DFT results

With optB88-vdW//r2SCAN+rVV10, we obtain for MoO2Cl2 adsorbed on a full inhibitor layer of (dimethylamino)trimethylsilane (bound by SiMe3(NMe2) + F* → C2H6N* + SiC3H9F; 2.5 per nm²) on amorphous HfO₂ bearing 6.7 fluorine atoms per square nanometer (1.19 nm² supercell) (remark: not checked against measurements; includes a rearrangement of the surface; one patch of a glass that a learned potential made; the slab has a lower form) an E_ads of the molecule (negative = bound) of -1.22 eV.